Calculated properties

Q: What does PBE0-D3(BJ)/SMD//B3LYP-D4 give for the aqueous cleavage of the Si-As bond of SiH2(OH)-AsH2 (a cluster model of arsenic-doped silicon) by HF2⁻ with NH4⁺ (3 further explicit waters, etchant at 1 mol/L, its parts already together, associative path) (remark: this method missed its lab check)?
A: The free energy of activation ΔG_act (25 °C, max. rise from reactants or any prior minimum) is 50.2 kJ/mol and the log10 of the reaction rate per bond in 1/s from the Eyring equation at 25 °C with the preassociated etchant complex at 1 M is 4.0.

Task: estimate the r2SCAN on r2SCAN+rVV10 geometries result for reacted Cr(CO)6 (split into C4CrO4 (on Rh) and 2 × CO (on Rh)) on Rh(111) (clean surface) (coverage 1.01 per nm²) (remark: other products may be lower).
Answer: work function of the adsorbate-covered surface 5.97 eV

Task: estimate the DFT (r2SCAN) result for an O atom (bonded to 1 In and 2 Ga at 1.84 to 2.13 Å) in indium gallium oxide (amorphous, 1 In per 2 Ga) (defect-free, quenched sample 3) (remark: such values missed their lab check; a learned potential made the glass).
Answer: ¹⁷O quadrupolar coupling constant C_Q 5.54 MHz and EFG tensor asymmetry 0.49

Q: What does r2SCAN on HSE06 geometries give for fluorine at the oxygen position next to an oxygen monovacancy (F(O)–V(O)) in tetragonal HfSiO4 (I41/amd, tetragonal) (charge -2, spin 1/2, about Cs symmetry, nucleus: O with 1 Si at 1.64 Å and 2 Hf at 2.05 to 2.32 Å, 2.32 Å from the atom with the most spin, mean of 2 alike)?
A: The electric quadrupole interaction constant eQV_zz/h of O-17 is -3.21 MHz and the Voronoi spin population of the atom is 0.025 electrons.

Task: estimate the DD-r2SCAN result for magnesium at the zirconium position next to tantalum at the zirconium position (Mg(Zr)–Ta(Zr)) in baddeleyite (ZrO2) (in its lowest form at each charge) (remark: its two charges lie on unlike sites or axes; not checked against measurements).
Answer: (2-/1-) double acceptor level above the valence band 5.39 eV, pressure coefficient of ε(-1/-2) − EV 19 meV/GPa and pressure coefficient of EC − ε(-1/-2) -17 meV/GPa

Task: estimate the HSE06-D3(BJ)//r2SCAN+rVV10 result for the reaction N-GaEt2* + N2H4 → N-GaEt(NHNH2)* + C2H6 (co-reactant's ligand exchange; following N-H* + GaEt3 → N-GaEt2* + C2H6; the grafted Ga is bonded to one N and one NH2 of the surface) on (0001) surface of β-Si3N4 covered with NH2 (6.0 nm⁻²) and NH (6.0 nm⁻²) (1.50 nm² cell) (remark: r2SCAN+rVV10 missed its lab check on barriers).
Answer: intrinsic activation energy (adsorbed state to transition state) 1.77 eV, barrier height measured from the separated reactants 1.20 eV and activation energy of the back reaction from an intermediate 2.08 eV

Task: estimate the LAK on r2SCAN geometries result for a Zn atom (bonded to 3 O and 1 H; to 3 O without the defect; 1.66 Å from the defect) at interstitial H (charge -1; as H on metal; nearest metals Zn at 1.6 Å, Zn at 1.7 Å, Zn at 2.0 Å, Zn at 2.6 Å and Zn at 3.4 Å) in indium zinc oxide (amorphous, 1 In per 3 Zn) (remark: such values missed their lab check; a learned potential made the glass; usually not the lowest form at this charge).
Answer: C_Q(⁶⁷Zn) 13.2 MHz

Task: estimate the hybrid DFT (HSE06) result for atomic gold adsorbed on suspended monolayer 2H-WSe2 subjected to 2% equibiaxial tension (remark: a charge is only barely stable; such values missed their lab check).
Answer: (1-/0) acceptor level above the valence band 1.75 eV, (1-/0) acceptor level below the conduction band 0.04 eV and (0/-1) transition level referenced to vacuum -3.81 eV

Task: estimate the DFT (r2SCAN) result for the N-terminated rock-salt TaN(111) / Si-terminated fluorite CoSi2(111) junction (listed from the bottom up, matched at 13:9 surface cells, strained by up to 0.3%, each crystal's close-packed rows turned from the last one's by 14°) (remark: this method missed its lab check; an idealized interface; a layer is distorted or partly rebuilt; counted to the lower form of the bare face).
Answer: W_adh for TaN (bottom)/CoSi2 (top) 1.11 J/m²

Q: What does hybrid DFT (HSE06) give for He migration by the interstitial mechanism in zinc-blende GaP (F-43m) (path: the lowest for long-range travel, charge 0) (remark: not checked against measurements)?
A: The lowest eigenvalue of the saddle-point elastic dipole tensor relative to the orientation-averaged ground state (positive for lattice expansion) is -2.5 eV, the intermediate principal component of the activation elastic dipole, saddle point minus orientation-averaged ground state (positive if it expands the crystal) is 3.2 eV and the maximum eigenvalue of the elastic dipole difference P_saddle − ⟨Pgs⟩, with ⟨ ⟩ the average over orientations (positive = expansive) is 3.2 eV.

Task: estimate the ωB97X-D3(BJ) result for gaseous Y(vinyl)3 (name: trivinylyttrium).
Answer: zero-point vibrational energy (ZPVE) 3.317 eV

Q: What does DFT (r2SCAN) give for Mn migration by the vacancy mechanism in TiSi2 (Cmcm) (on Ti's site, paired with a vacancy of Ti, axes a < c < b) (remark: this method missed its lab check; an upper bound)?
A: The Q at fixed vacancy concentration is 4.65 eV.

Q: What does transition-state theory on rev-vdW-DF2//r2SCAN+rVV10 give for the etch step (*Si)(*SiF)SiF2 + HCl(g) → (*Si)SiClF2 + *SiHF (HCl breaking the Si-Si chain bond; once the site has reacted with 1 F2) on F/Si(110) at a coverage of one F on every top-layer Si atom (1.25 nm² cell) (remark: r2SCAN+rVV10 missed its lab check on barriers)?
A: The log10(r/s⁻¹) for barrier crossing per vacant site from the gas at 1 Torr and 25 °C is -19.7, the log10(r/s⁻¹) for barrier crossing per vacant site from the gas at 1 Torr and 250 °C is -10.2, the log10(r/s⁻¹) for barrier crossing per vacant site from the gas at 1 Torr and 600 °C is -5.0, the log10 of the rate constant in s⁻¹ for reaction from the adsorbed state at 25 °C is -13.9 and the log10 of the rate constant in s⁻¹ for reaction from the adsorbed state at 250 °C is -3.0.

Task: estimate the RPBE//rev-vdW-DF2 result for the reaction RuO2* → RuO* + O* on Al/Ru-terminated RuAl(110) (remark: this method puts whole depositions too far uphill).
Answer: energy change of the surface reaction, each species adsorbed on its own -0.54 eV

Task: estimate the r2SCAN+rVV10 result for the reaction O-H* + TiI4 → O-TiI3* + HI (first ligand exchange) on OH-terminated anatase TiO2(001) with 4.7 terminal OH groups per nm² (1.28 nm² cell) (remark: not checked against measurements; other bonds change too).
Answer: precursor-state adsorption energy before reaction (negative = bound) -1.03 eV

Q: What does r2SCAN on HSE06 geometries give for B on Si's site next to Mg on Si's site in 4H-SiC (P63mc) (4H polytype, charge 0, spin 3/2, on the quasi-cubic site of Si and the quasi-cubic site of Si, about C1 symmetry, nucleus: C with 1 B at 1.67 Å, 2 Si at 1.88 to 1.89 Å and 1 Mg at 2.12 Å, with the most spin) (remark: the ground state is unsure; in a test radical the isotropic part was over 25% off the all-electron value)?
A: The isotropic HFCC for ¹³C is 33.7 MHz and the dipolar ¹³C hyperfine coupling constant T (A∥ = a_iso + 2T) is 17.0 MHz.

Q: What does ωB97X-D3(BJ) give for gaseous RuH(iPr-amd)(CO)2⁺ (doublet, cation of: dicarbonyl(N,N'-diisopropylacetamidinato)hydridoruthenium)?
A: The largest carbon–ruthenium–hydrogen bond angle is 86 degrees, the smallest angle subtended at ruthenium by its carbon and nitrogen neighbours is 104 degrees, the largest carbon–ruthenium–nitrogen bond angle is 167 degrees, the smallest angle subtended at ruthenium by its hydrogen and nitrogen neighbours is 92 degrees, the largest hydrogen–ruthenium–nitrogen bond angle is 93 degrees and the θ_N-Ru-N is 61 degrees.

Task: estimate the DFT (r2SCAN) result for an O atom (bonded to 1 In and 3 Zn; 3.85 Å from the defect) at an O vacancy with one H 3.4 Å away (charge -1; as H on metal; the missing O was bonded to 3 In and 1 Ga; the metals nearest to the vacant site are Ga at 1.5 Å, Zn at 1.9 Å, Ga at 2.2 Å, Zn at 3.2 Å and Ga at 3.3 Å) in amorphous InGaZnO4 (remark: such values missed their lab check; a learned potential made the glass; metals trap two of the electrons, and in HSE06 such forms are almost never as stable as charge +1).
Answer: ¹⁷O quadrupolar coupling constant C_Q 1.39 MHz and EFG tensor asymmetry 0.65

Task: estimate the DFT (r2SCAN) result for silver at the zinc position next to an interstitial hydrogen atom (Ag(Zn)–H(i)) in ZnO (in its lowest form at each charge) (remark: not checked against measurements).
Answer: relaxation volume of the defect with charge 0 12.3 Å^3, biaxial strain coefficient of the formation energy, (001) plane, tensile strain positive, charge state q = 0 -108 meV/%, strain derivative of the defect formation energy for uniaxial stress along [100] (tensile strain positive), charge state 0, minimum over defect orientations -29 meV/% and highest slope of formation energy vs. tensile strain among defect orientations, uniaxial stress along [100], charge 0 -27 meV/%

Q: What does r2SCAN+rVV10 give for the reaction C=C + HCl → C(Cl)-CH of one molecule with one C=C bond in hydrogenated amorphous carbon (a-C:H, 36 at.% H, C96H54 cell) (at one 1.32 Å bond picked as typical, with the attacked C bonded to 3 C, and the double bond's other C to 1 H and 2 C at angles of 117° and 122° to the bond, at the transition state) (remark: the glass is a bond-switching model)?
A: The ν_imag (rest of the glass frozen) is 781 cm-1, the distance from the attacked C to the double bond's other C is 1.37 Å, the distance of the molecule's chlorine atom from the attacked carbon atom is 2.76 angstrom, the Cl–H distance (Cl from the molecule, H the transferred atom) is 2.25 angstrom and the distance from the double bond's other C to the transferred H is 1.35 Å.

Q: What does RPBE give for In at the coincidence interface of Ir(111) with Ti-terminated TiN(111) (one solute atom per 1.02 nm², matched at 16:13 surface cells, rotated by 13.9°, TiN strained by 0.8% and 0.8%) (remark: the same calculation in r2SCAN missed its lab check; an idealized interface, with no sites tried inside the TiN; the conductor would break within itself first)?
A: The Rice-Wang embrittlement energy per solute atom, signed negative for embrittlers and positive for cohesion enhancers, solute ending up on the Ir fracture surface is -1.75 eV.

Task: estimate the DD-PBE0 on HSE06 geometries result for osmium at the titanium position (Os(Ti)) in antiferrodistortive SrTiO3 (charge -1, spin 1/2, about C4h symmetry, nucleus: O with 1 Ti at 1.85 Å, 1 Os at 2.02 Å and 4 Sr at 2.77 to 2.80 Å, 2.02 Å from the atom with the most spin, mean of 2 alike) (remark: some of the distortion may be the host's own).
Answer: isotropic ¹⁷O hyperfine constant A_iso -0.64 MHz, ¹⁷O anisotropic HFCC A_aniso (A∥ = A_iso + 2A_aniso) 0.92 MHz, electric quadrupole interaction constant eQV_zz/h of O-17 -2.91 MHz and Voronoi spin population of the atom 0.009 electrons

Q: What does HSE06 on r2SCAN+rVV10 geometries give for γ-InSe (R3m) with Cl on 6.25% of the Se sites (1.1×10²¹ cm⁻³) (bulk layered crystal, periodic array of neutral dopants, site beside 3 In (in its layer's upper half, along z), at the undoped r2SCAN+rVV10 lattice, no spin-orbit coupling) (remark: not checked against measurements; one dopant per cell can't show mixed charge states)?
A: The ratio of free-electron concentration to dopant concentration is 1.

Q: What does transition-state theory on RPBE//r2SCAN+rVV10 give for the reaction Ge2H6(g) → Ge2H5* + H* (dissociative adsorption; Ge2H5 goes to the Ge adatom and H to the Ge rest atom) at an adatom and the nearest rest atom (bare Ge and bare Ge) on clean adatom-covered Ge(111)-(2×2) surface (1.66 nm² cell) (remark: r2SCAN+rVV10 missed its lab check on barriers; a lower path may exist)?
A: The log10(rate/s⁻¹) per free site from the gas at 1 Torr, 300 °C is -8.5, the log10(rate/s⁻¹) per free site from the gas at 1 Torr, 400 °C is -6.9 and the log10(rate/s⁻¹) per free site from the gas at 1 Torr, 500 °C is -5.7.

Task: estimate the r2SCAN+rVV10 result for a single Zr adatom on one-layer MoSe2 (remark: this method missed its lab check on metal adatoms; the adatom is metastable, as it's lower once it enters or rearranges the surface).
Answer: Ead, free-atom reference (negative for exothermic adsorption) -2.362 eV

Task: estimate the r2SCAN+rVV10 with HSE06 band edges result for O on Se's site in orthorhombic Sb2Se3 (Pnma) (on the 4c site with 3 Sb neighbours at a mean 2.76 Å) (remark: a lower state may be missing).
Answer: stable dopant charge state q (the only one) 0.00 e

Task: estimate the hybrid DFT (HSE06) result for lanthanum at the zirconium position next to nitrogen at the oxygen position (La(Zr)–N(O)) in zircon (ZrSiO4) (charge +1, spin 1/2, about C1 symmetry, nucleus: Zr with 8 O at 2.08 to 2.33 Å, 4.25 Å from the atom with the most spin) (remark: a lower, rearranged state exists).
Answer: ⁹¹Zr quadrupole coupling constant CQ -30.8 MHz, asymmetry parameter of the electric-field-gradient (EFG) tensor 0.07, Voronoi spin population of the atom 0.005 electrons, s-orbital spin population in the atom's PAW sphere 0.002 electrons, spin-up minus spin-down p occupation in the atom's PAW sphere 0.001 electrons and integrated d spin density inside the atomic PAW sphere 0.003 electrons

Task: estimate the BEEF-vdW + harmonic transition-state theory on rescaled rev-vdW-DF2 geometries and vibrations result for outward H diffusion at the (111) facet of ferromagnetic Ni (the most weakly bound atom of an adsorbed layer of 14.7 H atoms/nm² (7 per cell), with the others left on the surface, from its most stable site 2.15 to 4.3 Å deep to that up to 2.15 Å deep, no tunneling) (remark: not checked against measurements).
Answer: log₁₀[k(200 °C)/s⁻¹] 7.8, log₁₀[k(300 °C)/s⁻¹] 8.7 and log₁₀[k(400 °C)/s⁻¹] 9.4

Task: estimate the DFT (r2SCAN) result for Y interstitial in a-AlN (charge +1, mean over cells' lowest sites) (remark: a learned potential made the glass).
Answer: N↑ − N↓ 0.0 μ_B

Q: What does HSE06 on r2SCAN geometries give for a Zn atom (bonded to 4 O; 3.44 Å from the defect) at an O vacancy holding two H (charge 0; as two H on metals; the missing O was bonded to 4 Zn; nearest metals Zn at 1.6 Å, Zn at 1.8 Å, Zn at 2.3 Å, Zn at 2.6 Å and Zn at 3.4 Å) in gallium zinc oxide (amorphous, 1 Ga per 2 Zn) (remark: such values missed their lab check; a learned potential made the glass)?
A: The C_Q(⁶⁷Zn) is 27.7 MHz.

Task: estimate the r2SCAN+rVV10 result for the band of the skeletal bend at N bonded to two C and two Ru (mixed with the Ru-C stretch of CH2 bonded to N and Ru; one mode per cell) at the reacting site after the step NMe2* → MeN=CH2* + H* (earlier: NMe2 is adsorbed alone) on Ru(0001) (clean) (1.0 nm² cell) (remark: the product may have lower forms).
Answer: portion of the band attributable to the stated motion 45 %

Task: estimate the r2SCAN on HSE06 geometries result for fluorine at the oxygen position next to yttrium at the hafnium position (F(O)–Y(Hf)) in baddeleyite-type HfO2 (charge -1, spin 1/2, on the O site with 3 Hf at a mean 2.08 Å, about C1 symmetry, nucleus: F with 2 Hf at 2.16 to 2.22 Å, 1 Y at 2.24 Å and 1 O at 2.47 Å, part of the defect, 2.16 Å from the atom with the most spin).
Answer: Voronoi spin population of the atom 0.009 electrons